SbScSeTe2, 2D sheet | r²SCAN+rVV10 | electron affinity 4.23 eV
CoPdPtV (space group I-4m2, #119) | PBEsol (remark: doubtful) | lattice constant a 3.740 Å | lattice constant c 7.496 Å | density 13.03 g/cm³ | mean distance to the nearest neighbour 2.644 Å | shortest distance between two atoms 2.644 Å